| crystal | space group | case | functional | remark | surface energy σ [J/m^2] |
|---|---|---|---|---|---|
| orthorhombic ZrNbP(001) surface | Pnma, #62 | 4.1 Å thick | SevenNet-0 (machine-learned potential) | - | 1.98 |
| baddeleyite-type NbNO | P21/c | (010) surface, 10.0 Å film | SevenNet-l3i5 (machine-learned potential) | - | 2.08 |
| monoclinic Ni$_{2}$Cu$_{3}$(001) surface | C2/m, #12 | 15.9 Å thick | EAM (force field) | - | 2.84 |
| monoclinic lanthanum yttrium oxide(010) surface | C2/m, #12 | 7.6 Å thick | DFT (PBE) | doubtful: it includes the strain energy of another functional's geometry | 1.07 |
| monoclinic In$_{3}$AlAs$_{4}$(010) surface | Cm, #8 | 4.2 Å thick | DFT (LDA) | - | 0.59 |
| hexagonal HfMoN$_{2}$(11-20) surface | P-6m2, #187 | 7.2 Å thick | AM05 | doubtful: it includes the strain energy of another functional's geometry | 1.40 |
| orthorhombic Co$_{2}$Cu$_{3}$(001) surface | Immm, #71 | 6.3 Å thick | MACE-MPA-0 (machine-learned potential) | - | 2.85 |
| orthorhombic HfZrN(010) surface | Cmmm, #65 | 11.5 Å thick | DFT (PBE) | - | 2.10 |